Simulation summary

According to HSE06 hybrid DFT, BaMgSi (space group #62) has a computed widest gap in the density of states around EF of 0.419 eV and a computed gap between the highest occupied and lowest unoccupied levels of 0.419 eV.

According to TPSS, SrAgCrSe3 (space group #11) has a maximum site-projected spin moment of 3.054 Bohr magnetons.

At the HISS level, La4Cu2O (space group #139) shows a computed energy band gap of 0.00 eV.

At the HSE06 hybrid DFT level, a neutral oxygen vacancy defect (Vac_O) in FrSbO3 (space group #2) (30-atom supercell) shows a computed widest gap in the density of states around EF of 2.387 eV and a computed gap between the highest occupied and lowest unoccupied levels of 2.387 eV.